First-principles data

When a scandium-on-platinum substitution in L1₂-ordered AgPt3 (1 in 24) is calculated with HSE06, the energy of substitution is -3.91 eV. When the GaInSc3N5(010) surface (Imm2) (6.8 Å film) is calculated with r²SCAN, the ionisation energy is 4.15 eV. When the ScLa4(110) surface (I4/mmm) (5.1 Å film) is calculated with HSE06, the calculated band-gap energy is 0.00 eV. We ran N12-SX on the Cu2MgSiS2Se2(110) surface (Fmm2) (13.8 Å film) and found that its calculated min. direct gap is 2.287 eV.